Computed values

an isolated pair of neutral Rb and Bi atoms, lowest electronic state found, classical scattering by the repulsive part of the potential, by centre-of-mass energy by scalar-relativistic PBE0 (remark: not checked against measurements) => transport cross-section σ_tr at E = 100 eV 5.87 Å², transport cross-section σ_tr at E = 300 eV 3.65 Å², transport cross-section σ_tr at E = 1000 eV 2.05 Å², transport cross-section σ_tr at E = 3000 eV 1.11 Å²
isolated system of one neutral technetium atom and one neutral cesium atom, lowest electronic state found, classical scattering by the repulsive part of the potential, by centre-of-mass energy by scalar-relativistic LDA (remark: not checked against measurements) => transport cross-section σ_tr at E = 100 eV 5.44 Å², transport cross-section σ_tr at E = 300 eV 3.52 Å², transport cross-section σ_tr at E = 1000 eV 1.96 Å², transport cross-section σ_tr at E = 3000 eV 1.06 Å²
isolated system of one neutral silver atom and one neutral tungsten atom, lowest electronic state found, classical scattering by the repulsive part of the potential, by centre-of-mass energy by scalar-relativistic PBE0 (remark: not checked against measurements) => transport cross-section σ_tr at E = 100 eV 5.14 Å², transport cross-section σ_tr at E = 300 eV 3.37 Å², transport cross-section σ_tr at E = 1000 eV 1.99 Å², transport cross-section σ_tr at E = 3000 eV 1.13 Å²
isolated system of one neutral yttrium atom and one neutral lanthanum atom, lowest electronic state found, classical scattering by the repulsive part of the potential, by centre-of-mass energy by scalar-relativistic MP2 (remark: not checked against measurements) => transport cross-section σ_tr at E = 100 eV 5.75 Å², transport cross-section σ_tr at E = 300 eV 3.59 Å², transport cross-section σ_tr at E = 1000 eV 1.92 Å², transport cross-section σ_tr at E = 3000 eV 1.03 Å²